First-principles data

Within DD-r²SCANH, Al2MgSe4 (space group I-42m, tetragonal) is found to have a theoretical energy band gap of 3.69 eV.